Simulation summary

| Crystal | System | Method | Remark | Alloy formation energy referenced to the corresponding SnO and GeO sheets [meV/atom] |
|---|---|---|---|---|
| GeO4Sn3 | 2D sheet | BLYP | doubtful: it includes the strain energy of another functional's geometry | 37.10 |